Formula & Symmetry & Case & Method & Remark & Result \\
\hline
MnRuRhGe & F4̄3m & under biaxial strain of -3% in the (001) plane, other dimensions fixed & r²SCAN & - & magnetic moment 1.02 μB/atom \\
C₁₄H₂₄Sn₂ & C2/m & - & HSE06+D3 & - & computed band gap 5.72 eV \\
BiVCl₆ & R3̄ & ε_[0001] = +2%, uniaxial & LDA & - & volume 22.3 Å³/atom \\
C₂Br₃N & Cmc2₁ & at 3 GPa & rVV10 & - & hole mass (harmonic mean over directions) 1.071 m_e \\
MnAl₂Ge & Cmcm & - & SCAN+rVV10 & - & density of states within about 0.2 eV of the Fermi level 0.216 states/eV per atom; spin polarisation near the Fermi level 30.90 %; largest spin moment on one atom 1.039 μB \\
AgVF₆ & R3̄ & - & WC & without LO-TO splitting & highest zone-center phonon 631 cm-1 \\
Ni3Pd3InSn & Pm & - & r²SCAN & - & lattice constant a 5.490 Å; lattice constant b 4.393 Å; lattice constant c 5.514 Å; density 10.48 g/cm³; mean distance to the nearest neighbour 2.648 Å; β of the conventional cell 119.7 ° \\
Ni3Nb2S8 & P-3m1 & - & r²SCAN+D3(BJ) & not the ground state & magnetic moment 0.46 μB/atom \\
SnZnSe₂ & - & nanosheet, in-plane εxx = εyy = +3.6% & r²SCAN & - & energy relative to the unstrained cell 21.69 meV/atom; mean in-plane stress, positive in tension 2.703 N/m \\
Pt₂Co₅Cu & Cmmm & - & r²SCAN & - & volume 12.2 Å³/atom \\
W₂CoIrSi₂ & R3̄m & lattice fixed to that of W₂CoNiSi₂ & HSE03 & - & density of states within about 0.2 eV of the Fermi level 0.431 states/eV per atom \\
PtPdGe₂Si₂ & R3̄m & - & MACE-MPA-0 (machine-learned potential) & without LO-TO splitting & highest zone-center phonon 233 cm-1 \\